With DFT (PBEsol), we obtain for dicesium uranium hexabromide (Cs2UBr6) (Fm-3m, no. 225) a highest spin moment of any atom of 1.929 μB.

With DFT (r2SCAN), we obtain for a neutral platinum-site vacancy (V_Pt) (next to 5 Cu, 1 Ni and 6 Pt) in Pt3NiCu4 (Amm2, no. 38) (32-atom host supercell, chemical potentials taken from the elemental phases) an E_form of 1.3 eV.

With r2SCAN+D3(BJ), we obtain for a two-dimensional crystal of BiIn3Sb2Te9 (Cm, no. 8) (layer count 1) a formation energy from the elements of -0.2 eV/atom.

With hybrid DFT (HSE06), we obtain for the (110) surface of Hf2NbAg (P4/mmm) (7.1 Å film) a calculated band gap of 0.0 eV.

With DFT (PBEsol), we obtain for an iron dopant on a tantalum site (Fe_Ta) in tantalum(V) oxide (Ta2O5) (Cmmm, no. 65) (substitution level 1/8) a ΔE_sub of 7.9 eV.

Calculations on an indium dopant on a magnesium site (In_Mg) (site 3 of 3) in Mg5Hf3 (P4/mmm, no. 123) (substitution level 1/20) with DFT (r2SCAN) yield an a-axis length of 3.092 Å, a lattice constant c of 18.68 Å, an average of the 12 shortest interatomic distances from the doping site of 3.171 Å and a relative change in mean atomic volume of -0.041 %.

Calculations on a (10-10)-oriented surface of LaScPd2Ga2 (P-3m1, no. 164) (t_film = 15.4 Å) with DFT (r2SCAN) yield a work function φ of 4.3 eV.

Calculations on Nb2RuAl3 (P63/mmc) with MACE-MPA-0 (machine-learned potential) yield an incompressibility of 142 GPa.

Calculations on ordered Ga3.5Al3.5O6F (R-3, no. 148) (widely separated impurity pair) with SevenNet-l3i5 (machine-learned potential) yield an energy change ΔE on forming the pair from isolated defects of 0.412 eV.

Calculations on a (0 1 0)-oriented surface of CrPt5 (Cmmm, no. 65) (t_film = 17.5 Å) with MS-PBEl yield a density of states within about 0.2 eV of the Fermi energy of 1.175 states/eV per atom, a spin polarization around the Fermi energy of 33.19 % and a highest spin moment of any atom of 2.880 μB.

With hybrid DFT (HSE06), we obtain for a sulfur dopant on an oxygen site (S_O) (4-fold site) in K2Al2O3F2 (C2/m, no. 12) (substitution level 1/12) a ΔE_sub of 3.0 eV.

Calculations on Ca2AgGa5 (Cmcm) with DFT (PBEsol) yield a volume per atom of 20 Å^3/atom.

Calculations on the (100) surface of Pb2SeTe (Pmmn) (17.7 Å film) with HSE12 (remark: doubtful: it includes the strain energy of another functional's geometry) yield a surface energy γ of 0.3 J/m².

Calculations on ordered Sr0.5Ca0.5MgZnGe2 (C222, no. 21) with DFT (PBEsol) yield a volumetric mass density of 4.776 g/cm^3, an average distance from each atom to its closest neighbor of 2.724 Å, an a-axis length of 6.082 Å, a length of lattice vector b of 11.19 Å, a lattice constant c of 6.106 Å and a mean Sr–neighbor distance (16 nearest neighbors) of 3.416 Å.

Calculations on Sc3Si5 (P-62m) with OFR2 (remark: doubtful: it includes the strain energy of another functional's geometry) yield a formation energy from the elements of -0.6 eV/atom. Experiment gives Sc3Si5 (AlB2 type, P6/mmm) a formation enthalpy of -569 kJ/mol (298 K).

Calculations on a tantalum dopant on a zirconium site (Ta_Zr) (next to 4 S and 2 Se) in ZrSSe (Pm, no. 6) (substitution level 1/8) with BEEF-vdW (remark: doubtful: the moment doesn't fit the electron count, so bands are partly filled on this k-mesh) yield a calculated energy separation between the highest filled and lowest empty states of 0.000 eV.